| crystal | case | functional | remark | result |
|---|---|---|---|---|
| glassy GeSe<sub>2</sub> | one CO molecule | transition-state theory on PBE0-D3(BJ) on r2SCAN+rVV10 geometries | not checked against measurements; a learned potential made the glass; uncertain by an order of magnitude or more; a real film may be far more permeable; in some cells a lower path may be missing, or one of the path's saddles is unconfirmed, so the barrier may be too low, or what the saddle joins is unconfirmed, or the top is approximate, as no saddle converged | lg P at 25 °C (permeability P in mol/(m·s·Pa), dilute permeant, median over 5 cells) -23.9; lg P at 200 °C (permeability P in mol/(m·s·Pa), dilute permeant, median over 5 cells) -20.6; lg P at 400 °C (permeability P in mol/(m·s·Pa), dilute permeant, median over 5 cells) -18.8 |
| normal-density amorphous SiO<sub>2</sub> generated by bond switching | one Cl2 molecule | transition-state theory on r2SCAN on r2SCAN+rVV10 geometries | not checked against measurements; the glass is a bond-switching model; may hold only below about 10^4 Pa; uncertain by an order of magnitude or more; a real film may be far more permeable | lg P at 25 °C (permeability P in mol/(m·s·Pa), dilute permeant, median over 5 cells) -50.8 |
| BSG (Si<sub>30</sub>B<sub>8</sub>O<sub>72</sub>, B:Si = 4:15) | one triplet O2 molecule, at one cell's bottleneck, in a ring of 6 Si, 2 B and 8 O atoms, centred 2.05 Å from the nearest atom of the undisturbed glass, closest contact O to O 2.43 Å | transition-state theory on r2SCAN+rVV10 | not checked against measurements; the glass is a bond-switching model; the search can miss sites where the gas takes an electron or reacts; uncertain by an order of magnitude or more; a real film may be far more permeable | log_10 of the 25 °C dilute-gas permeability through that cell, expressed in mol s⁻¹ m⁻¹ Pa⁻¹ -28.8; log_10 of the 200 °C dilute-gas permeability through that cell, expressed in mol s⁻¹ m⁻¹ Pa⁻¹ -23.8; log_10 of the 400 °C dilute-gas permeability through that cell, expressed in mol s⁻¹ m⁻¹ Pa⁻¹ -21.2; log_10 of the 900 °C dilute-gas permeability through that cell, expressed in mol s⁻¹ m⁻¹ Pa⁻¹ -18.4 |
| Si-rich hydrogenated amorphous silicon nitride (a-SiN:H, 13 at.% H, Si<sub>52</sub>N<sub>56</sub>H<sub>16</sub> supercell) | one He atom, at one cell's bottleneck, in a ring of 6 Si and 6 N atoms, centred 1.89 Å from the nearest atom of the undisturbed glass, closest contact He to N 2.14 Å | transition-state theory on r2SCAN+rVV10 | not checked against measurements; the glass is a bond-switching model; uncertain by an order of magnitude or more; a real film may be far more permeable | log_10 of the 25 °C dilute-gas permeability through that cell, expressed in mol s⁻¹ m⁻¹ Pa⁻¹ -35.9; log_10 of the 200 °C dilute-gas permeability through that cell, expressed in mol s⁻¹ m⁻¹ Pa⁻¹ -27.6; log_10 of the 400 °C dilute-gas permeability through that cell, expressed in mol s⁻¹ m⁻¹ Pa⁻¹ -23.4 |
| glassy MgAl<sub>2</sub>O<sub>4</sub> | one Kr atom | transition-state theory on r2SCAN+rVV10 | not checked against measurements; a learned potential made the glass; uncertain by an order of magnitude or more; a real film may be far more permeable; in some cells a lower path may be missing, or the top is approximate, as no saddle converged | lg P at 25 °C (permeability P in mol/(m·s·Pa), dilute permeant, median over 5 cells) -110.7; lg P at 200 °C (permeability P in mol/(m·s·Pa), dilute permeant, median over 5 cells) -75.2; lg P at 400 °C (permeability P in mol/(m·s·Pa), dilute permeant, median over 5 cells) -57.1 |
| glassy Zr<sub>2</sub>Al<sub>2</sub>O<sub>7</sub> | one Ne atom | transition-state theory on PBE0-D3(BJ) on r2SCAN+rVV10 geometries | not checked against measurements; a learned potential made the glass; uncertain by an order of magnitude or more; a real film may be far more permeable; in some cells counted from a lower form of the glass | lg P at 25 °C (permeability P in mol/(m·s·Pa), dilute permeant, median over 5 cells) -65.0; lg P at 200 °C (permeability P in mol/(m·s·Pa), dilute permeant, median over 5 cells) -46.2; lg P at 400 °C (permeability P in mol/(m·s·Pa), dilute permeant, median over 5 cells) -36.7 |
| hydrogenated amorphous silicon, with 10% H (modelled as H12Si108) | one NH3 molecule, at one cell's bottleneck, in a ring of 16 Si atoms, centred 0.81 Å from the nearest atom of the undisturbed glass, closest contact H to H 1.64 Å | transition-state theory on r2SCAN+rVV10 | not checked against measurements; a learned potential made the glass; for the intact gas, which may also react with the glass; uncertain by an order of magnitude or more; a real film may be far more permeable | log_10 of the 200 °C dilute-gas permeability through that cell, expressed in mol s⁻¹ m⁻¹ Pa⁻¹ -28.2; log_10 of the 400 °C dilute-gas permeability through that cell, expressed in mol s⁻¹ m⁻¹ Pa⁻¹ -24.5 |
| glassy ZnSnO<sub>3</sub> | one H2O molecule | transition-state theory on PBE0-D3(BJ) on r2SCAN+rVV10 geometries | not checked against measurements; a learned potential made the glass; may hold only below about 10^5 Pa; for the intact gas, which may also react with the glass; may be too low, as a cell with no path isn't counted; uncertain by an order of magnitude or more; a real film may be far more permeable | log10 permeability, mol m⁻¹ s⁻¹ Pa⁻¹, dilute gas, 25 °C, one-cell median -60.9 |
| glassy Ta<sub>3</sub>N<sub>5</sub> | one He atom, at one cell's bottleneck, in a ring of 5 Ta and 5 N atoms, centred 1.91 Å from the nearest atom of the undisturbed glass, closest contact He to Ta 2.10 Å | transition-state theory on r2SCAN+rVV10 | not checked against measurements; a learned potential made the glass; bonds of the glass change; uncertain by an order of magnitude or more; a real film may be far more permeable | log_10 of the 25 °C dilute-gas permeability through that cell, expressed in mol s⁻¹ m⁻¹ Pa⁻¹ -41.1; log_10 of the 200 °C dilute-gas permeability through that cell, expressed in mol s⁻¹ m⁻¹ Pa⁻¹ -30.9; log_10 of the 400 °C dilute-gas permeability through that cell, expressed in mol s⁻¹ m⁻¹ Pa⁻¹ -25.7 |
| amorphous SiBCN containing 8 atomic percent hydrogen (modeled as Si<sub>28</sub>B<sub>24</sub>N<sub>54</sub>C<sub>8</sub>H<sub>10</sub>) | one Xe atom, at one cell's bottleneck, centred 1.73 Å from the nearest atom of the undisturbed glass, closest contact Xe to H 2.35 Å | transition-state theory on r2SCAN+rVV10 | not checked against measurements; the glass is a bond-switching model; bonds of the glass change; what the saddle joins is unconfirmed; a structure isn't fully relaxed; the barrier is only a lower bound for its path; one of the path's saddles is unconfirmed, so the barrier may be too low; uncertain by an order of magnitude or more; a real film may be far more permeable | log_10 of the 25 °C dilute-gas permeability through that cell, expressed in mol s⁻¹ m⁻¹ Pa⁻¹ -118.8; log_10 of the 200 °C dilute-gas permeability through that cell, expressed in mol s⁻¹ m⁻¹ Pa⁻¹ -80.2; log_10 of the 400 °C dilute-gas permeability through that cell, expressed in mol s⁻¹ m⁻¹ Pa⁻¹ -60.7 |
| amorphous La2Si2O7 | one Ar atom, at one cell's bottleneck, in a ring of 2 La, 2 Si and 4 O atoms, centred 1.89 Å from the nearest atom of the undisturbed glass, closest contact Ar to O 2.49 Å | transition-state theory on r2SCAN+rVV10 | not checked against measurements; a learned potential made the glass; bonds of the glass change; uncertain by an order of magnitude or more; a real film may be far more permeable | log_10 of the 25 °C dilute-gas permeability through that cell, expressed in mol s⁻¹ m⁻¹ Pa⁻¹ -62.6; log_10 of the 200 °C dilute-gas permeability through that cell, expressed in mol s⁻¹ m⁻¹ Pa⁻¹ -44.8; log_10 of the 400 °C dilute-gas permeability through that cell, expressed in mol s⁻¹ m⁻¹ Pa⁻¹ -35.8; log_10 of the 900 °C dilute-gas permeability through that cell, expressed in mol s⁻¹ m⁻¹ Pa⁻¹ -26.7 |
| amorphous ZrSiO4 | one H2 molecule, at one cell's bottleneck, in a ring of 2 Zr, 3 Si and 5 O atoms, centred 1.96 Å from the nearest atom of the undisturbed glass, closest contact H to O 2.12 Å | transition-state theory on r2SCAN+rVV10 | not checked against measurements; a learned potential made the glass; uncertain by an order of magnitude or more; a real film may be far more permeable | log_10 of the 25 °C dilute-gas permeability through that cell, expressed in mol s⁻¹ m⁻¹ Pa⁻¹ -29.9; log_10 of the 200 °C dilute-gas permeability through that cell, expressed in mol s⁻¹ m⁻¹ Pa⁻¹ -23.9; log_10 of the 400 °C dilute-gas permeability through that cell, expressed in mol s⁻¹ m⁻¹ Pa⁻¹ -20.9; log_10 of the 900 °C dilute-gas permeability through that cell, expressed in mol s⁻¹ m⁻¹ Pa⁻¹ -17.7 |
| glassy As<sub>2</sub>Se<sub>3</sub> | one NO molecule, at one cell's bottleneck, centred 2.4 Å from the nearest atom of the undisturbed glass, closest contact N to Se 2.61 Å | transition-state theory on r2SCAN+rVV10 | not checked against measurements; a learned potential made the glass; the search can miss sites where the gas takes an electron or reacts; uncertain by an order of magnitude or more; a real film may be far more permeable | log_10 of the 25 °C dilute-gas permeability through that cell, expressed in mol s⁻¹ m⁻¹ Pa⁻¹ -23.7; log_10 of the 200 °C dilute-gas permeability through that cell, expressed in mol s⁻¹ m⁻¹ Pa⁻¹ -20.7; log_10 of the 400 °C dilute-gas permeability through that cell, expressed in mol s⁻¹ m⁻¹ Pa⁻¹ -19.1 |
| glassy TiO<sub>2</sub> | one H2O molecule, at one cell's bottleneck, in a ring of 7 Ti and 7 O atoms, centred 1.6 Å from the nearest atom of the undisturbed glass, closest contact H to O 1.48 Å | transition-state theory on r2SCAN+rVV10 | not checked against measurements; a learned potential made the glass; bonds of the glass change; may hold only below about 10^1 Pa; for the intact gas, which may also react with the glass; a lower path may be missing; uncertain by an order of magnitude or more; a real film may be far more permeable | log_10 of the 25 °C dilute-gas permeability through that cell, expressed in mol s⁻¹ m⁻¹ Pa⁻¹ -43.4 |
| porous organosilicate glass (SiCOH) with a CH3:Si ratio of 2:3 (Si<sub>27</sub>C<sub>18</sub>O<sub>45</sub>H<sub>54</sub> model) | one NO molecule, at one cell's bottleneck, centred 2.87 Å from the nearest atom of the undisturbed glass, closest contact O to H 2.82 Å | transition-state theory on r2SCAN+rVV10 | not checked against measurements; the glass is a bond-switching model; the search can miss sites where the gas takes an electron or reacts; a lower path may be missing; the top is approximate, as no saddle converged; uncertain by an order of magnitude or more; a real film may be far more permeable | log_10 of the 25 °C dilute-gas permeability through that cell, expressed in mol s⁻¹ m⁻¹ Pa⁻¹ -10.8; log_10 of the 200 °C dilute-gas permeability through that cell, expressed in mol s⁻¹ m⁻¹ Pa⁻¹ -11.4; log_10 of the 400 °C dilute-gas permeability through that cell, expressed in mol s⁻¹ m⁻¹ Pa⁻¹ -11.6 |
| glassy GeS<sub>2</sub> | one CO molecule, at one cell's bottleneck, centred 2.21 Å from the nearest atom of the undisturbed glass, closest contact C to S 2.79 Å | transition-state theory on r2SCAN+rVV10 | not checked against measurements; a learned potential made the glass; uncertain by an order of magnitude or more; a real film may be far more permeable | log_10 of the 25 °C dilute-gas permeability through that cell, expressed in mol s⁻¹ m⁻¹ Pa⁻¹ -24.7; log_10 of the 200 °C dilute-gas permeability through that cell, expressed in mol s⁻¹ m⁻¹ Pa⁻¹ -21.1; log_10 of the 400 °C dilute-gas permeability through that cell, expressed in mol s⁻¹ m⁻¹ Pa⁻¹ -19.3 |
| amorphous SiOₓ with x = 1.75 (modelled as Si40O70) | one NH3 molecule | transition-state theory on r2SCAN+rVV10 | not checked against measurements; the glass is a bond-switching model; may hold only below about 10^3 Pa; uncertain by an order of magnitude or more; a real film may be far more permeable; in some cells a lower path may be missing | lg P at 25 °C (permeability P in mol/(m·s·Pa), dilute permeant, median over 5 cells) -25.3 |
| a-SiO<sub>2</sub> with OH:Si = 1:6 (Si<sub>36</sub>O<sub>75</sub>H<sub>6</sub> cell) | one Cl2 molecule | transition-state theory on r2SCAN+rVV10 | not checked against measurements; the glass is a bond-switching model; may hold only below about 10^3 Pa; uncertain by an order of magnitude or more; a real film may be far more permeable; in some cells a lower path may be missing, or counted from a lower form of the glass | lg P at 25 °C (permeability P in mol/(m·s·Pa), dilute permeant, median over 5 cells) -36.4 |
| glassy Sc<sub>2</sub>O<sub>3</sub> | one triplet O2 molecule | transition-state theory on rev-vdW-DF2 on r2SCAN+rVV10 geometries | not checked against measurements; a learned potential made the glass; the search can miss sites where the gas takes an electron or reacts; for the intact gas, which may also react with the glass; may be too low, as a cell with no path isn't counted; uncertain by an order of magnitude or more; a real film may be far more permeable; in some cells what the saddle joins is unconfirmed, or the gas is partly an ion, which semilocal DFT favours, or some of the gas's spin passes to the glass, or a lower path may be missing, or the top is approximate, as no saddle converged, or one of the path's saddles is unconfirmed, so the barrier may be too low | lg P at 25 °C (permeability P in mol/(m·s·Pa), dilute permeant, median over 4 cells) -78.8; lg P at 200 °C (permeability P in mol/(m·s·Pa), dilute permeant, median over 4 cells) -55.6; lg P at 400 °C (permeability P in mol/(m·s·Pa), dilute permeant, median over 4 cells) -43.8 |
| glassy TiSi<sub>2</sub>O<sub>6</sub> | one CO2 molecule, at one cell's bottleneck, in a ring of 3 Ti, 5 Si and 8 O atoms, centred 2.22 Å from the nearest atom of the undisturbed glass, closest contact O to O 2.50 Å | transition-state theory on r2SCAN+rVV10 | not checked against measurements; a learned potential made the glass; bonds of the glass change; may hold only below about 10^3 Pa; for the intact gas, which may also react with the glass; counted from a lower form of the glass; uncertain by an order of magnitude or more; a real film may be far more permeable | log_10 of the 25 °C dilute-gas permeability through that cell, expressed in mol s⁻¹ m⁻¹ Pa⁻¹ -35.3 |
| amorphous CaMgSi2O6 | one Ar atom, at one cell's bottleneck, in a ring of 1 Ca, 2 Mg, 3 Si and 6 O atoms, centred 1.97 Å from the nearest atom of the undisturbed glass, closest contact Ar to O 2.52 Å | transition-state theory on r2SCAN+rVV10 | not checked against measurements; a learned potential made the glass; bonds of the glass change; uncertain by an order of magnitude or more; a real film may be far more permeable | log_10 of the 25 °C dilute-gas permeability through that cell, expressed in mol s⁻¹ m⁻¹ Pa⁻¹ -55.5; log_10 of the 200 °C dilute-gas permeability through that cell, expressed in mol s⁻¹ m⁻¹ Pa⁻¹ -40.3; log_10 of the 400 °C dilute-gas permeability through that cell, expressed in mol s⁻¹ m⁻¹ Pa⁻¹ -32.5; log_10 of the 900 °C dilute-gas permeability through that cell, expressed in mol s⁻¹ m⁻¹ Pa⁻¹ -24.7 |